formula & space group & case & theory & result \\
\hline
W$_2$V$_2$S$_5$Te$_3$ & Cm & +2.4% (100) biaxial strain, out-of-plane dimension fixed & r2SCAN+D3(BJ) & average distance from each atom to its closest neighbor 2.461 Å; shortest Te nearest-neighbour distance 2.713 Å; distance from Te to its farthest first-shell neighbor 2.756 Å \\
ordered Sc$_{0.5}$Ga$_{0.5}$N & P4/mmm & +1% (100) biaxial strain, out-of-plane dimension fixed & DFT (PBE) & average distance from each atom to its closest neighbor 2.214 Å; shortest N nearest-neighbour distance 2.214 Å; distance from N to its farthest first-shell neighbor 2.244 Å \\